We ran PBE0-D3(BJ)//ωB97X-D3(BJ) on the gas-phase dissociative ionization e⁻ + SnMeF2 → SnF2 + CH3⁺ + 2 e⁻ (remark: not checked against measurements) and found that its thermochemical onset at 0 K is 10.80 eV.

We ran DD-PBE0 on F_O in a-InGaZnO4 (original site bonds O–Ga 1.86 Å, O–Zn 1.97 Å, O–In 2.21 Å, E_F = E_CBM, chemical potentials from ½F2 and ½O2) (remark: a learned potential made the glass; not checked against measurements; one site in one model; includes a lasting rearrangement of the glass) and found that its E_f (q = -1) is 0.63 eV.

We ran r2SCAN on a N-vacancy complex (NSi–VSi) in diamond cubic Si (lowest formation energy configuration for each q) and found that its relaxation volume in charge state 0 is -32.7 Å^3, its lowest (most negative or least positive) strain derivative of the formation energy among defect orientations, (001) biaxial tension, q = 0 is 205 meV/%, its (dE_f/dε_∥)_max over orientations, (001) biaxial strain, tension positive, q = 0 is 341 meV/%, its dE_f/dε for uniaxial stress ∥ [110] (ε > 0 in tension, q = 0, min. over orientations) is 17 meV/% and its strain sensitivity of the defect formation energy under [110] uniaxial tensile stress, signed maximum over orientations (q = 0) is 303 meV/%.

When interstitial H (charge 0; as H on metal; nearest metals Zn at 1.7 Å, Zn at 2.0 Å, Zn at 3.0 Å, Zn at 3.2 Å and In at 3.3 Å) in a-InGaZnO (In:Ga:Zn = 1:1:4) is calculated with r2SCAN (remark: not checked against measurements; a learned potential made the glass; the structure isn't a minimum in HSE06; this form is never the stable one in HSE06), the standard deviation of the full EPR spectrum due to In, Ga and H hyperfine splittings is 15.3 mT, the residual In, Ga and H hyperfine-induced ESR width without the dominant nucleus (SD of the full spectrum about its centre) is 2.9 mT and the spin-density participation ratio normalised to a cell of about 160 atoms is 0.043.